Calculated properties

With r²SCAN, we obtain for Pb4SSe2Te (R3m) (R3m order with 10% unlike pairs) a total energy with respect to the R3m configuration with 20% unlike-atom pairs of 0.554 meV/atom.
With HSE, we obtain for MgBe2Zn2S5 (R3m) (R3m order with 40% unlike pairs) a total energy with respect to the R3m configuration with 20% unlike-atom pairs of -2.798 meV/atom.
Calculations on MgCdHg2Se4 (R3m) (R3m order with 10% unlike pairs) with N12 (remark: doubtful: it includes the strain energy of another functional's geometry) yield a total energy with respect to the R3m configuration with 20% unlike-atom pairs of -0.958 meV/atom.
Calculations on Al5N2PAs2 (R3m) (R3m order with 10% unlike pairs) with GGA-PBEsol yield a total energy with respect to the R3m configuration with 20% unlike-atom pairs of -0.997 meV/atom.
Calculations on ScIn2Al2N5 (R3m) (R3m order with 10% unlike pairs) with GAM (remark: doubtful: it includes the strain energy of another functional's geometry) yield a total energy with respect to the R3m configuration with 20% unlike-atom pairs of -3.817 meV/atom.